Task: estimate the r2SCAN meta-GGA result for Pt2InSb (space group P-6m2, #187).
Answer: colour CIELAB (L*) 79, colour CIELAB (a*) 2, colour CIELAB (b*) 1 and colour CIELAB (C*) 2